Calculated properties

compound  space group  expt.  theory  formation energy [eV/atom]
AuSb  Fm-3m  -  r2SCAN  -0.02
Ba2SbCl  R-3m  -  r2SCAN+rVV10  -1.93
MgIrCuBe  F-43m  -  r2SCAN  -0.19
(HF)(NF3)  Cmc21  -  r2SCAN  -0.89
HfSb2O6  P3  -  r2SCAN  -2.10
BaAg2S2  P-3m1  -  r2SCAN+rVV10  -1.05
PbZrS3  Pnma  -  PBEsol  -1.17
CaMo6S8  R-3  -  r2SCAN  -1.03
CaTcRuP2  I-4m2  -  r2SCAN  -0.95
Li2VP2  P-4m2  -  r2SCAN  -0.51
Li2RhIr  P-6m2  -  r2SCAN  -0.21
RbNaSiO3  Pna21  -  r2SCAN  -2.54
Sr3(BO3)2 (strontium orthoborate)  R-3c  -  r2SCAN+rVV10  -3.15
Ca(OH)F  P21/m  -  PBE0  -2.74
La4In4TeI  P-6m2  -  r2SCAN+rVV10  -1.05
V2RhAl2  I4/mmm  -  r2SCAN  -0.59
CaTc2Si2  I4/mmm  -  r2SCAN  -0.49
LiWIr2  R3m  -  r2SCAN  -0.17
BaNb2O6 (barium metaniobate)  P-31m  -  r2SCAN  -3.10
LaIrP  P213  -  PBEsol  -1.22
CuInTe2 (copper indium telluride)  I-42d  formation enthalpy = -107.1 kJ/mol, or -0.2775 eV/atom  r2SCAN+rVV10  -0.33
KBF4  F-43m  KBF4 (Pnma): formation enthalpy = -1887 kJ/mol (single crystal, 298 K, reaction calorimetry)  r2SCAN+rVV10  -3.15
Na2Ba4O  C222  -  r2SCAN+rVV10  -0.80
Li2SiF6 (lithium hexafluorosilicate)  P321  formation enthalpy = -704.4 kcal/mol (298 K)  r2SCAN  -3.39
Y4MgAg3  Im-3m  -  r2SCAN  -0.25
Pd5Pb8  Pm-3m  -  r2SCAN  -0.18
Sr2Mg  I4/mmm  -  PBE  -0.04
K2HgO2  I4/mmm  -  HSE06  -1.05
LiScZrRu  F-43m  -  PBE  -0.33
CuBe2InTe4  I-4  -  r2SCAN  -0.40
ZrBr4 (zirconium tetrabromide)  I4/mmm  ZrBr4 (cubic, Pa-3): formation enthalpy = -760.7 kJ/mol (298 K)  r2SCAN+rVV10  -1.42
TaOIBr  C2/m  -  r2SCAN+rVV10  -1.64